Q: What does phonons alone in r2SCAN, at 300 K give for tetragonal Sc5As4Se (space group I4/m) (spin-orbit: if heavy)?
A: The ρph(300 K) is 16.78 μΩ-cm and the r2SCAN electron mean free path at 300 K, including any spin-orbit correction is 16.5 nm.

Q: What does phonons alone in r2SCAN, at 300 K give for monoclinic manganese beryllium boride MnBeB3 (space group P2_1/m) (spin-orbit: if heavy)?
A: The ρph(300 K) is 41.57 μΩ-cm and the r2SCAN electron mean free path at 300 K, including any spin-orbit correction is 11.4 nm.

Q: What does phonons alone in r2SCAN, at 300 K give for tetragonal intermetallic NbGa3 (space group I4/mmm) (spin-orbit: if heavy)?
A: The ρph(300 K) is 25.22 μΩ-cm and the r2SCAN electron mean free path at 300 K, including any spin-orbit correction is 28.1 nm.

Q: What does phonons alone in PBEsol, with the spins held in order, at 300 K give for L12-ordered Ni3Co?
A: The ρph(300 K) is 1.92 μΩ-cm and the electronic mean free path ℓ (300 K, phonon scattering only) is 68.8 nm.

Task: estimate the phonons alone in r2SCAN, at 300 K result for trigonal Ti5LiC4O2 (space group P-3m1) (spin-orbit: if heavy).
Answer: ρph(300 K) 15.52 μΩ-cm and r2SCAN electron mean free path at 300 K, including any spin-orbit correction 20.7 nm

Task: estimate the the Boltzmann equation for a metal (on r2SCAN's electron-phonon coupling, with PBEsol's spin-orbit correction) result for tetragonal bismuth thorium telluride BiTh3Te2 (space group P4/mmm) (spin-orbit: if heavy).
Answer: ρph(300 K) 27.57 μΩ-cm, phonon-limited resistivity at 300 K along the most conductive direction (r2SCAN, with any spin-orbit correction) 25.18 μΩ-cm, resistivity anisotropy ρ_max/ρ_min (r2SCAN, with any spin-orbit correction) 1.35, r2SCAN electron mean free path at 300 K, including any spin-orbit correction 9.2 nm, Drude relaxation time at 300 K (r2SCAN, with any spin-orbit correction) 14.2 fs and electrical resistivity of a square nanowire 8 nm wide at 300 K (r2SCAN, with any SOC correction) 39.0 μΩ-cm

Q: What does the Boltzmann equation for a metal (on r2SCAN's electron-phonon coupling, with PBEsol's spin-orbit correction) give for CaRhIr (space group Imma) (spin-orbit: if heavy)?
A: The ρph(300 K) is 91.75 μΩ-cm, the phonon-limited resistivity at 300 K along the most conductive direction (r2SCAN, with any spin-orbit correction) is 70.99 μΩ-cm, the resistivity anisotropy ρ_max/ρ_min (r2SCAN, with any spin-orbit correction) is 1.55, the electronic mean free path ℓ at T = 300 K is 2.0 nm, the Drude relaxation time at 300 K (r2SCAN, with any spin-orbit correction) is 3.7 fs and the electrical resistivity of a square nanowire 8 nm wide at 300 K (r2SCAN, with any SOC correction) is 82.0 μΩ-cm.

Q: What does phonons alone in PBEsol, with the spins held in order, at 300 K give for tetragonal intermetallic HfMn3Co4 (space group P4/mmm)?
A: The ρph(300 K) is 14.46 μΩ-cm and the electronic mean free path ℓ (300 K, phonon scattering only) is 25.3 nm.

Task: estimate the phonons alone in PBEsol, with the spins held in order, at 300 K result for monoclinic intermetallic Mn2Fe3Al3 (space group C2/m).
Answer: ρph(300 K) 58.42 μΩ-cm and electronic mean free path ℓ (300 K, phonon scattering only) 3.5 nm

Q: What does phonons alone in r2SCAN, at 300 K give for PdBe4B (space group R3m) (spin-orbit: if heavy)?
A: The ρph(300 K) is 19.01 μΩ-cm and the r2SCAN electron mean free path at 300 K, including any spin-orbit correction is 7.6 nm.

Task: estimate the phonons alone in r2SCAN, at 300 K result for tetragonal scandium copper arsenide ScCu7As (space group P4/nmm) (spin-orbit: if heavy).
Answer: ρph(300 K) 11.88 μΩ-cm and r2SCAN electron mean free path at 300 K, including any spin-orbit correction 13.1 nm

Task: estimate the phonons alone in r2SCAN, at 300 K result for Ti4B2N3 (space group P-3m1) (spin-orbit: if heavy).
Answer: ρph(300 K) 27.83 μΩ-cm and r2SCAN electron mean free path at 300 K, including any spin-orbit correction 3.6 nm